First-principles data

crystal, symmetry, method, remark, formation energy [eV/atom]
Ca2CdAl7, P4mm, HSE06 hybrid DFT, -, -0.22
Mg2HgI6, C2/m, rVV10, -, -1.11
TiZrTa2N4, Pmm2, HSE06 hybrid DFT, doubtful: it includes the strain energy of another functional's geometry, -1.46
ZrIrRhIn, I-4m2, GGA-PBEsol, -, -0.70
La3BiO3, C2/m, GGA-PBEsol, -, -2.81
Ti3P, Pm-3n, r2SCAN+SOC, -, -0.62
Hf2VMoGa2, P-4m2, GGA-PBEsol, -, -0.41
TaTi3CN, Cm, HSE06 hybrid DFT, doubtful: it includes the strain energy of another functional's geometry, -1.00
Hf2Sn3S10, P-3m1, DFT-LDA, -, -1.13
BaAg2HfSe4, I222, rev-vdW-DF2, -, -1.00
IrPtCuAl, F-43m, N12, -, -0.54
Sc3In2AlN6, Amm2, SevenNet-l3i5 (machine-learned potential), -, -0.99